silicon carbide in P6_3mc, N on C's site at the C core of the basal 90° Shockley partial, 4H polytype, Burgers vector 1/3⟨1-100⟩, line along ⟨11-20⟩, glide plane (0001), core structure: glide set, with the single-period reconstruction, one defect per 12.3 Å of line | dielectric-dependent r²SCAN hybrid on r²SCAN geometries (remark: the same calculation in r2SCAN missed its lab check in Si; the clean core has a lower form, which was corrected for) | binding energy to the dislocation in charge state +1 (positive = attractive): 0.55 eV
Si in Fd-3m, Cd on Si's site at the 90° Shockley partial, Burgers vector 1/6⟨112⟩, line along ⟨110⟩, glide plane (111), core structure: glide set, with the single-period reconstruction, one defect per 15.4 Å of line | HSE06 on r²SCAN geometries (remark: the same calculation in r2SCAN missed its lab check) | dislocation binding energy for a Fermi level 0.1 eV above the valence band maximum, positive if attractive: 1.35 eV | dislocation binding energy for a Fermi level 0.98 eV above the valence band maximum, positive if attractive: 1.00 eV